calcium pyrotantalate (C2/m, #12) by hybrid DFT (HSE06) → theoretical band gap 6.23 eV